| formula | symmetry | system | theory | remark | result |
|---|---|---|---|---|---|
| an isolated pair of neutral Ti and Te atoms | - | lowest electronic state found | scalar-relativistic r²SCAN | - | highest occupied orbital eigenvalue εH at 1.2 Å -3.77 eV; highest occupied orbital eigenvalue εH at 1.3 Å -3.42 eV; highest occupied orbital eigenvalue εH at 1.4 Å -3.61 eV; highest occupied orbital eigenvalue εH at 1.5 Å -4.00 eV; highest occupied orbital eigenvalue εH at 1.6 Å -4.15 eV; highest occupied orbital eigenvalue εH at 1.8 Å -4.13 eV |
| La2InSi2 | Pbam | r2SCAN-optimized geometry with lattice parameters c < a < b | HSE06 hybrid DFT | - | specific Sharvin conductance, (001) plane 0.334 ×10¹⁵ S/m²; specific Sharvin conductance, (100) plane 0.154 ×10¹⁵ S/m²; specific Sharvin conductance, (010) plane 0.181 ×10¹⁵ S/m²; specific Sharvin conductance, (110) plane 0.161 ×10¹⁵ S/m²; specific Sharvin conductance, (101) plane 0.296 ×10¹⁵ S/m²; specific Sharvin conductance, (011) plane 0.323 ×10¹⁵ S/m² |
| Ag at an Ti site in a-Ti47N33O20 | - | averaged over sites | RPBE on r²SCAN geometries | not checked against measurements; a learned potential made the glass; some hops don't start from their lowest state; only 2 sites gave a value; sites were chosen for an easy hop of the host's atom | Em into a neighbouring V_Ti 0.31 eV |
| a-In–Ga–Zn–O with cation ratio In:Ga:Zn = 1:2:1 | - | O atom (bonded to 3 In and 1 Zn at 1.98 to 2.27 Å), undefected host, quenched structure no. 1 | r²SCAN with semicore states | such values missed their lab check; a learned potential made the glass | ¹⁷O NMR quadrupolar coupling parameter C_Q -1.46 MHz |
| a-In-Ga-O (cation ratio In:Ga = 1:1) | - | Ga atom (bonded to 4 O; 3.44 Å from the defect) at interstitial H (charge -1; as a hydroxyl; nearest metals In at 2.6 Å, In at 2.7 Å, Ga at 2.8 Å, In at 2.8 Å and In at 3.0 Å) | r2SCAN meta-GGA | such values missed their lab check; a learned potential made the glass; the structure isn't a minimum in HSE06; metals trap two of the electrons, and in HSE06 such forms are almost never as stable as charge +1; includes a lasting rearrangement of the glass | nuclear quadrupole coupling constant C_Q of ⁷¹Ga 19.9 MHz; electric field gradient asymmetry parameter 0.68 |
| zero-bias (short-circuit) capacitor with Mo(110) contacts on both sides of a P21/c ZrO2(001) layer | - | 8 cation planes thick, clamped to the polar phase's lattice, twofold axis a along the polar phase's long axis, bcc Mo strained to fit the film, abrupt single-domain model | LDA on r²SCAN+rVV10 geometries | the same calculation in HSE06 missed its lab check | n-type Schottky barrier height ΦBn (mean of the two interfaces) 0.68 eV; hole Schottky barrier φp (top and bottom interface average) 2.92 eV |
| Ru(0001) slab, initially bare, with Cl surface coverage of 7.9 atoms per square nanometre | - | simulation cell with a 0.76 nm² cross-section parallel to the surface | r²SCAN+rVV10 | from a provisional projection | ICOHP_avg,before of retained Ru–Ru back bonds for surface Ru that ends up bonded to 1 added Cl -1.57 eV; post-modification mean ICOHP of surviving Ru-Ru back bonds at surface Ru bonded to 1 added Cl -1.51 eV |
| rhombohedral YOF | R-3m | B atom occupying a F lattice site | G0W0 from r²SCAN + r²SCAN relaxation energies | a charge may not be stable; an unsure finite-size correction; the carriers may be the host's own; the host's gap may be too narrow; not converged with the cell's size; not checked against measurements | transition level ε(3-/4-) measured from the VBM 6.91 eV |
| a-In-Ga-O (cation ratio In:Ga = 1:5) | - | In atom (bonded to 5 O; to 6 O without the defect; 3.16 Å from the defect) at an O vacancy holding two H (charge +2; as one H on metal and a hydroxyl; the missing O was bonded to 1 In and 3 Ga; nearest metals Ga at 1.9 Å, Ga at 2.2 Å, Ga at 2.3 Å, In at 2.5 Å and Ga at 3.6 Å) | LAK on r²SCAN geometries | such values missed their lab check, which had only other elements; a learned potential made the glass | quadrupole coupling constant C_Q of ¹¹⁵In 312 MHz |
| Ni5Al3 | Cmmm | r2SCAN structure, axes c < a < b | LAK | - | specific Sharvin conductance, (111) plane 0.608 ×10¹⁵ S/m² |
| gaseous Ge(OEt)3 | - | name: triethoxogermanium | binary-encounter-Bethe (BEB) theory on Hartree-Fock orbitals with an ωB97M-V threshold | not checked against measurements | rate coefficient for ionization by electron impact (Maxwell–Boltzmann distribution, k_BT_e = 2 eV) 3.7e-16 m³/s; rate coefficient for ionization by electron impact (Maxwell–Boltzmann distribution, k_BT_e = 3 eV) 3.2e-15 m³/s; rate coefficient for ionization by electron impact (Maxwell–Boltzmann distribution, k_BT_e = 5 eV) 2.3e-14 m³/s; rate coefficient for ionization by electron impact (Maxwell–Boltzmann distribution, k_BT_e = 10 eV) 1.4e-13 m³/s |
| hydroxylated (-111) surface of monoclinic HfO2 with 2.3 terminal and 2.3 bridging OH groups per nm² | - | N atom (in C6H17HfN2O; bonded to 2 C and Hf) of the adsorbed product of the step O-Hf(NEtMe)3* + H2O → O-Hf(NEtMe)2(OH)* + HNEtMe (earlier: Hf(NEtMe)4 binds at O-H and loses NEtMe as HNEtMe), θ = 0.76 nm⁻² | PBEsol ΔSCF on r²SCAN+rVV10 geometries | not checked against measurements; the product may have lower forms | XPS chemical shift of N 1s referenced to N bonded to 2 C and one Hf in TEMAHf vapor -0.14 eV |
| gaseous TiCl2(OSiMe3) | - | name: dichloro(trimethylsiloxo)titanium | ωB97M-V//ωB97X-D3(BJ) | not checked against measurements | AIE (cation rearranges) 7.74 eV |
| an isolated pair of neutral Mn and Rb atoms | - | lowest electronic state found, relative to the separate atoms | scalar-relativistic Hartree-Fock | not checked against measurements | pair interaction energy at an interatomic distance of 3.25 Å 0.491 eV; pair interaction energy at an interatomic distance of 3.5 Å 0.256 eV |
| a-In–Ga–Zn–O with cation ratio In:Ga:Zn = 2:3:1 | - | In atom (with a share of the trapped electrons; neighbours O at 2.14, 2.18, 2.26 and 2.56 Å; nearest metal Ga at 2.63 Å; 1.39 Å from the defect) at an O vacancy (charge 0; the missing O was bonded to 1 In and 2 Ga; nearest metals In at 1.4 Å, Ga at 2.0 Å, Ga at 2.5 Å, Zn at 3.5 Å and Ga at 3.5 Å) | r2SCAN meta-GGA | a learned potential made the glass | increase in s-electron count within the atomic sphere relative to the same atom without the defect 0.20 |
| C2(ads) → 2 C(ads) on HfN(100) (Hf/N termination) | - | - | rev-vdW-DF2 | not checked against measurements; the program warned about an electronic state | ΔE_rxn (species adsorbed separately) 1.37 eV |
| gaseous Si(NEtMe)(OMe) | - | name: (ethylmethylamido)(methoxo)silicon | ωB97M-V//ωB97X-D3(BJ) | not checked against measurements | adiabatic ionization energy 7.97 eV |
| baddeleyite (ZrO2) | - | Nb atom occupying a Zr lattice site, charge +1, atom: O with 1 Nb at 1.92 Å and 2 Zr at 2.16 to 2.24 Å, 1.9 Å from the defect | PBEsol ΔSCF on r²SCAN geometries | such values missed their lab check | O 1s core-level shift relative to the same site in the perfect crystal 0.61 eV; O 1s core-level binding energy shift relative to the average over O sites in the perfect crystal 0.38 eV |
| *Al(CH3)2ClI + *ScI2 → *Al(CH3)ClI + *Sc(CH3)I2 on the mixed Al/Sc-terminated Al3Sc(111) surface | - | - | harmonic transition-state theory on optB88-vdW//rev-vdW-DF2 | the same calculation in rev-vdW-DF2 missed its lab check on barriers; close to its periodic image, so may depend on the cell's size; the barrier may be too low, as DFT didn't follow the whole path; a lower minimum lies just before the saddle; only an estimate, as no saddle converged | lg(kf/s⁻¹) at 200 °C, site-normalised, unit coverages 2.0; lg(kf/s⁻¹) at 300 °C, site-normalised, unit coverages 3.9; lg(kf/s⁻¹) at 400 °C, site-normalised, unit coverages 5.2 |
| 4H-SiC | P63mc | interstitial K | DD-RSH-CAM | this charge state isn't settled | nearest-neighbour K–C distance, charge state -1 2.13 Å |
| surface reaction (CH3)3CN_ads → CH3C(CH2)(CH3)N_ads + H_ads on tetragonal MoSi2(110) terminated by both Mo and Si atoms | - | - | r²SCAN+rVV10//rev-vdW-DF2 | the same calculation in rev-vdW-DF2 missed its lab check | transition-state energy relative to the adsorbed reactant 1.22 eV |
| a-In-Ga-O (cation ratio In:Ga = 2:1) | - | In atom (with a share of the trapped electrons; neighbours O at 2.09, 2.14, 2.17 and 2.37 Å; nearest metal Ga at 2.91 Å; 1.74 Å from the defect) at an O vacancy (charge 0; the missing O was bonded to 1 In and 2 Ga; nearest metals In at 1.7 Å, Ga at 1.8 Å, Ga at 2.5 Å, Ga at 3.3 Å and In at 3.4 Å) | HSE06 on r²SCAN geometries | such values missed their lab check, which had only other elements; a learned potential made the glass; includes a lasting rearrangement of the glass | quadrupole coupling constant C_Q of ¹¹⁵In 424 MHz; electric field gradient asymmetry parameter 0.08 |
| gaseous RuOF4 | - | name: tetrafluorooxoruthenium | binary-encounter-Bethe (BEB) theory on Hartree-Fock orbitals with an ωB97M-V threshold | not checked against measurements; its ionization threshold is unsure; Hartree-Fock's electronic state may differ from DFT's | rate coefficient for ionization by electron impact (Maxwell–Boltzmann distribution, k_BT_e = 2 eV) 1.7e-17 m³/s; rate coefficient for ionization by electron impact (Maxwell–Boltzmann distribution, k_BT_e = 3 eV) 2.6e-16 m³/s; rate coefficient for ionization by electron impact (Maxwell–Boltzmann distribution, k_BT_e = 5 eV) 3.2e-15 m³/s; rate coefficient for ionization by electron impact (Maxwell–Boltzmann distribution, k_BT_e = 10 eV) 2.9e-14 m³/s |
| amorphous InGaZnO4 generated with a cooling rate of 270 K/ps | - | Ga atom (neighbours O at 1.81, 1.87 and 1.92 Å; H at 1.62 Å; nearest metal Zn at 2.68 Å; 1.62 Å from the defect) at an O vacancy holding one H (charge -1; as H on metal; the missing O was bonded to 1 In, 1 Ga and 2 Zn; nearest metals Zn at 1.7 Å, Zn at 1.8 Å, Ga at 1.8 Å, In at 2.6 Å and Zn at 3.3 Å) | HSE06 on r²SCAN geometries | such values missed their lab check; a learned potential made the glass; it may ionize in a larger cell; metals trap two of the electrons, and in HSE06 such forms are almost never as stable as charge +1 | nuclear quadrupole coupling constant C_Q of ⁷¹Ga 20.5 MHz; electric field gradient asymmetry parameter 0.79 |
| Zn/O co-substituted wurtzite AlN (2.08% of cation sites Zn, 2.08% of anion sites O) | - | zero stress, single Al47ZnN47O SQS, lowest-energy unconstrained switching path found, 48 f.u. reversed | r2SCAN meta-GGA | not checked against measurements | transition-state energy for polarization switching, relative to the initial polar state 88.2 meV per formula unit |
| S-doped Ir Σ5 (210)[001] symmetric tilt grain boundary (fcc) | - | solute swapped for an Ir atom 0.8 Å from the plane of the boundary, one per 0.83 nm² of boundary area | r2SCAN meta-GGA | this method missed its lab check; the solute relaxes over 1 Å off that site | impurity segregation energy with respect to the substitutional position in bulk Ir (negative = attractive) -1.99 eV |
| elementary step CH3CCH* + * → CH2CCH* + H* on CoSi2(111) with Si termination | - | - | RPBE//rev-vdW-DF2 | - | transition-state energy relative to the adsorbed reactant 1.57 eV; saddle-point energy with respect to the gaseous reactant 0.07 eV |
| CNH2* → CNH* + H* on Mo(321) | - | - | rev-vdW-DF2 | this method missed its lab check | transition-state energy relative to the adsorbed reactant 0.97 eV |
| an isolated pair of neutral Na and Cs atoms | - | lowest electronic state found, relative to the separate atoms | scalar-relativistic LDA | not checked against measurements | pair interaction energy at an interatomic distance of 1.2 Å 51.14 eV; pair interaction energy at an interatomic distance of 1.3 Å 36.78 eV; pair interaction energy at an interatomic distance of 1.4 Å 26.67 eV; pair interaction energy at an interatomic distance of 1.5 Å 19.32 eV; pair interaction energy at an interatomic distance of 1.6 Å 13.93 eV; pair interaction energy at an interatomic distance of 1.8 Å 7.165 eV |
| gas-phase dissociation Cu(vtms)⁻ (in loosely held pieces) → Cu⁻ + SiMe3(vinyl) | - | vtms: vinyltrimethylsilane | ωB97M-V//ωB97X-D3(BJ) | not checked against measurements | energy of dissociation at 0 K 0.25 eV |
| gaseous CoCl2(NMe3) | - | name: dichloro(trimethylamine)cobalt | ωB97M-V//ωB97X-D3(BJ) | not checked against measurements; a ground state's spin is unsure | first adiabatic ionization energy (cation fragmented but still loosely held together) 8.83 eV |
| gas-phase dissociative ionization e⁻ + YEtCl2 → YCl2 + C2H5⁺ + 2 e⁻ | - | - | PBE0-D3(BJ)//ωB97X-D3(BJ) | not checked against measurements | Eth (thermochemical, 0 K) 10.87 eV |